Crystal; System; Functional; Remark; Longitudinal sound speed along c at open circuit [km/s]
wurtzite AlN with In on 33.3% of the cation sites; (0001) film at -1% biaxial strain, one quasi-random Al32In16N48 cell; DFT-r2SCAN; not checked against measurements; 8.61
GaN (wurtzite), Mg content 25% and Zr content 25% of cation sites; fully relaxed Ga24Mg12Zr12N48 supercell, one special quasi-random structure; DFT (LDA); not checked against measurements; 6.50
B4 Zn0.67Mg0.33O with 2.08 uncompensated O vacancies per 100 O sites; fully relaxed Zn32Mg16O47 supercell, one special quasi-random structure; r²SCAN+rVV10; not checked against measurements; 6.71
AlN (wurtzite), Be content 4.17% and Hf content 4.17% of cation sites; fully relaxed Al44Be2Hf2N48 supercell, one special quasi-random structure; DFT (LDA); -; 9.99
wz-Ga0.75Sc0.25N with a cation-site In concentration of 12.5%; fully relaxed Ga30Sc12In6N48 supercell, one special quasi-random structure; DFT-HSE06; not checked against measurements; 7.09
wz-Al0.83Sc0.17N with a cation-site Gd concentration of 4.17%; fully relaxed Al38Sc8Gd2N48 supercell, one special quasi-random structure; DFT (LDA); -; 9.02
wz-AlN with a cation-site Cr concentration of 16.7%; fully relaxed Al40Cr8N48 supercell, one special quasi-random structure; DFT-r2SCAN; the gap is narrow, which makes responses unsure; 9.35
GaN (wurtzite), Ca content 4.17% and Zr content 4.17% of cation sites; fully relaxed Ga44Ca2Zr2N48 supercell, one special quasi-random structure; DFT-PBEsol; not checked against measurements; 7.49
wurtzite ZnO with Mg on 66.7% of the cation sites; (0001) film at -1% biaxial strain, one quasi-random Mg32Zn16O48 cell; DFT (LDA); not checked against measurements; 7.59
wurtzite AlN with Ca on 8.33% of the cation sites and Ta on 4.17% of the cation sites; stress-free, one quasi-random Al42Ca4Ta2N48 cell; DFT-HSE06; -; 9.51
wz-Al0.75Sc0.25N with a cation-site La concentration of 2.08%; fully relaxed Al35Sc12LaN48 supercell, one special quasi-random structure; DFT-PBEsol; -; 8.84
GaN (wurtzite), Li content 12.5% and Nb content 12.5% of cation sites; fully relaxed Ga36Li6Nb6N48 supercell, one special quasi-random structure; DFT-r2SCAN; "not checked against measurements; the gap is narrow, which makes responses unsure"; 6.36
w-Al0.67Sc0.33N with 12.5% Ge and 4.17% compensating vacancies on the cation sublattice; fully relaxed Al24Sc16Ge6N48 supercell, one special quasi-random structure; DFT-PBEsol; -; 7.95
GaN (wurtzite), Ca content 8.33% and Ti content 8.33% of cation sites; fully relaxed Ga40Ca4Ti4N48 supercell, one special quasi-random structure; DFT-HSE06; not checked against measurements; 7.56
wurtzite-phase AlN in which phosphorus occupies 2.08% of the anion positions; unstrained Al48PN47 supercell; DFT-r2SCAN; -; 11.09
GaN (wurtzite), Mg content 16.7% and Si content 16.7% of cation sites; film orientation (0001), 0% biaxial strain, Ga32Mg8Si8N48 simulation cell, one quasi-random structure; DFT-r2SCAN; not checked against measurements; 8.42
Sc-doped wurtzite GaN with Sc on 16.7% of cation sites, confined to alternate (0001) planes; unstrained Ga40Sc8N48 supercell; r²SCAN+rVV10; not checked against measurements; 7.71
w-GaN with 6.25% Zr and 2.08% compensating vacancies on the cation sublattice; fully relaxed Ga44Zr3N48 supercell, one special quasi-random structure; r²SCAN+rVV10; not checked against measurements; 7.71
wurtzite AlN with Y on 8.33% of the cation sites; stress-free, one quasi-random Al44Y4N48 cell; DFT-r2SCAN; -; 10.11
wz-Al0.83Sc0.17N with a cation-site Y concentration of 8.33%; fully relaxed Al36Sc8Y4N48 supercell, one special quasi-random structure; DFT (LDA); -; 8.84
wz-GaN with a cation-site In concentration of 33.3%; film orientation (0001), -2% biaxial strain, Ga32In16N48 simulation cell, one quasi-random structure; DFT (LDA); not checked against measurements; 7.45
wurtzite Al0.75Sc0.25N with Zr on 6.25% of the cation sites and compensating vacancies on 2.08% of the cation sites; (0001) film at -1% biaxial strain, one quasi-random Al32Sc12Zr3N48 cell; DFT-PBEsol; not checked against measurements; 8.53
wurtzite GaN with Ca on 6.25% of the cation sites and compensating vacancies on 2.08% of the N sites; stress-free, one quasi-random Ga45Ca3N47 cell; DFT (LDA); not checked against measurements; 7.64
wz-AlN with a cation-site Sc concentration of 33.3%; film orientation (0001), -3% biaxial strain, Al32Sc16N48 simulation cell, one quasi-random structure; DFT-r2SCAN; not checked against measurements; 9.55
wz-Al0.67Sc0.33N with a cation-site Ga concentration of 8.33%; film orientation (0001), -3% biaxial strain, Al28Sc16Ga4N48 simulation cell, one quasi-random structure; DFT (LDA); not checked against measurements; 8.97
wurtzite Al0.75Sc0.25N with Hf on 12.5% of the cation sites and compensating vacancies on 4.17% of the cation sites; stress-free, one quasi-random Al28Sc12Hf6N48 cell; r²SCAN+rVV10; -; 7.53
w-GaN with 12.5% Ti and 4.17% compensating vacancies on the cation sublattice; fully relaxed Ga40Ti6N48 supercell, one special quasi-random structure; DFT-r2SCAN; not checked against measurements; 7.61
ZnO (wurtzite), Na content 16.7% and Al content 16.7% of cation sites; fully relaxed Zn32Na8Al8O48 supercell, one special quasi-random structure; DFT (LDA); not checked against measurements; 6.26
wz-AlN with a cation-site La concentration of 16.7%; film orientation (0001), -2% biaxial strain, Al40La8N48 simulation cell, one quasi-random structure; DFT-PBEsol; not checked against measurements; 8.68
Mg-doped wurtzite ZnO with Mg on 25% of cation sites, filling adjacent (0001) planes one after another; unstrained Zn36Mg12O48 supercell; DFT (LDA); not checked against measurements; 6.79
wz-AlN with a cation-site Sc concentration of 8.33%; film orientation (0001), 0% biaxial strain, Al44Sc4N48 simulation cell, one quasi-random structure; DFT-PBEsol; not checked against measurements; 10.14
GaN (wurtzite), Ca content 8.33% and Zr content 8.33% of cation sites; film orientation (0001), +2% biaxial strain, Ga40Ca4Zr4N48 simulation cell, one quasi-random structure; DFT (LDA); not checked against measurements; 7.05